First-principles data

O6RhRuSr2 (R-3) | r2SCAN | largest spin moment on one atom: 1.844 μB